With AFQMC, we obtain for the rubidium lithium cadmium oxide RbLiCdO2 (P3m1, No. 156) a cohesion energy of 3.271 eV/atom.

With AFQMC, we obtain for the cesium gold hydride Cs2AuH5 (I4mm, No. 107) a cohesion energy of 2.257 eV/atom.

Calculations on the lithium gold molybdenum oxide LiAuMoO4 (I-4, No. 82) with AFQMC yield a cohesion energy of 4.710 eV/atom.

With AFQMC, we obtain for TlAsF4 (C2, No. 5) a cohesion energy of 3.565 eV/atom.

When BN (F-43m) is measured, the cohesive energy is 6.7 eV per atom (zincblende). Calculations on cubic boron nitride with AFQMC yield a cohesion energy of 6.786 eV/atom.

With AFQMC, we obtain for MgBe3H4F4 (C2, No. 5) a cohesion energy of 3.867 eV/atom.

Calculations on calcium nitride chloride (R-3m, No. 166) with AFQMC yield a cohesion energy of 4.228 eV/atom.

Calculations on SrCaSF2 (I4mm) (1 + 1 superlattice) with AFQMC yield a cohesion energy of 5.069 eV/atom.

Calculations on the thallium gallium fluoride TlGaF6 (R-3, No. 148) with AFQMC yield a cohesion energy of 3.680 eV/atom.

With AFQMC, we obtain for sodium tetrafluorobromate (I-4, No. 82) a cohesion energy of 2.490 eV/atom.

With AFQMC, we obtain for barium phosphide (P-3m1, No. 164) a cohesion energy of 3.649 eV/atom.

Calculations on BAl2InN3P (Amm2, No. 38) with AFQMC yield a cohesion energy of 4.997 eV/atom.

Calculations on BaAg2S2 (P-3m1) with AFQMC yield a cohesion energy of 3.742 eV/atom.

Calculations on antiperovskite Mg3NSb with AFQMC yield a cohesion energy of 3.261 eV/atom.

Calculations on the barium phosphide BaP3 (C2/m, No. 12) with AFQMC yield a cohesion energy of 3.914 eV/atom.

Calculations on Rb2SrSnS4 (I-42m) with AFQMC yield a cohesion energy of 3.744 eV/atom.

With AFQMC, we obtain for Li3HF2 (Immm) a cohesion energy of 3.795 eV/atom.

In experiments on MgSe (phase not stated), the cohesive energy is 662 kJ/mol (heats of formation). With AFQMC, we obtain for magnesium selenide (I-4m2, No. 119) a cohesion energy of 3.587 eV/atom.

Calculations on Al3InO4 (Amm2) with AFQMC yield a cohesion energy of 5.375 eV/atom.

With AFQMC, we obtain for antimony sulfochloride (C2/m, No. 12) a cohesion energy of 3.010 eV/atom.

Calculations on the potassium sodium fluoride KNaF2 (R-3m, No. 166) with AFQMC yield a cohesion energy of 3.575 eV/atom.

Calculations on RbNaLiH3 (Imm2) with AFQMC yield a cohesion energy of 2.093 eV/atom.

Calculations on SrSbPO6 (P312) with AFQMC yield a cohesion energy of 4.963 eV/atom.

Calculations on the rubidium potassium hydride Rb3KH4 (Cmmm, No. 65) with AFQMC yield a cohesion energy of 1.849 eV/atom.

Experiment gives CaF2 (Fm-3m) a cohesive energy of 1549 kJ/mol (atomization energy of the solid, per formula unit). Calculations on calcium fluoride (Fm-3m, No. 225) with AFQMC yield a cohesion energy of 5.450 eV/atom.

With AFQMC, we obtain for LiIBr2 (C2/m, No. 12) a cohesion energy of 2.330 eV/atom.

Calculations on SbNO (Cc, No. 9) with AFQMC yield a cohesion energy of 3.452 eV/atom.

Calculations on RbSnH (Ama2) with AFQMC yield a cohesion energy of 2.425 eV/atom.

With AFQMC, we obtain for Sr2TeBr2 (C2/m) a cohesion energy of 3.947 eV/atom.

With AFQMC, we obtain for CdGeN2 (I-42d) a cohesion energy of 3.822 eV/atom.

Calculations on AgGaS2 (P3m1) with AFQMC yield a cohesion energy of 3.482 eV/atom.

Calculations on NaSbTe2 (C2/m, No. 12) with AFQMC yield a cohesion energy of 2.714 eV/atom.